Calculated properties

According to PBEsol+DMFT, CoPd [P-6m2] has a largest long-lived d-shell local moment in the paramagnetic state of 1.764 μB and a largest instantaneous d-shell moment m_inst of 1.971 μB.
At the PBEsol+DMFT level, a neutral Co-on-Cr antisite in CrCo3 [P63/mmc] (24-atom cell) shows a largest long-lived d-shell local moment in the paramagnetic state of 0.780 μB and a largest instantaneous d-shell moment m_inst of 2.065 μB.
According to PBEsol+DMFT, Be substituting for Fe in FeSi2 [P4/mmm] (1 in 8) has a largest long-lived d-shell local moment in the paramagnetic state of 0.270 μB and a largest instantaneous d-shell moment m_inst of 1.581 μB.
According to PBEsol+DMFT, the (110) surface of Fe3Al2B2 [Cmmm] (5.7 Å film) has a largest long-lived d-shell local moment in the paramagnetic state of 1.504 μB, a largest instantaneous d-shell moment m_inst of 2.165 μB and a mass enhancement factor of 2.651.